B$_{2}$Ru$_{3}$U (space group P6/mmm, No. 191) by r2SCAN -> μ_U 1.72 Bohr magnetons, μ_Ru -0.20 Bohr magnetons
CaPPt$_{3}$ (space group P4mm, No. 99) by r2SCAN -> formation enthalpy -0.97 eV atom⁻¹